DFT results

| Compound | System | Method | Remark | Result |
|---|---|---|---|---|
| regular Ge-Ge bond with 2 added H atoms near the GeO₂/Ge(001) interface | 1.1 Å from interface 1 on the Ge side | TASK | one site in one model; one charge is only metastable; the passivant doesn't stay bonded at the defect; its depth differs with its charge; the same calculation in HSE06 missed its lab check | E(+2/0) − E_V, with E_V of Ge -0.36 eV; E(+1/0) − E_V, with E_V of Ge -0.97 eV |
| O vacancy near the amorphous Y₂O₃/amorphous SiO₂ interface | z = 4.3 Å into a-SiO₂ (z = 0 at interface 1), bonding neighbors: 2 Si | HISS | one site in one model; shallow levels aren't counted | energetically favored charge state with the Fermi level at the top of the valence band of amorphous Y₂O₃ 2 e; defect charge state with the Fermi level at the conduction band edge of amorphous Y₂O₃ 0.00 e |